DFT results

| compound | symmetry | theory | result |
|---|---|---|---|
| GePbSe3Sn2Te | Amm2 | rVV10 | highest zone-centre vibration of the computed cell 189.8 cm⁻¹ |
| Ag4Hg2Ge2Te3SSe4 | P1 | PET-OMat-S+D3(BJ) (machine-learned potential) | highest zone-centre vibration of the computed cell 313.1 cm⁻¹; energy of mixing from Ag2HgGeS2Se2 and Ag2HgGeTe2Se2 in the C2 structure 8.064 meV/atom |
| AgBrCl2ILiTl2 | Pmm2 | BEEF-vdW | highest zone-centre vibration of the computed cell 284.4 cm⁻¹ |
| Be5MgNiO8 | Immm | HSE12 | highest zone-centre vibration of the computed cell 875.1 cm⁻¹ |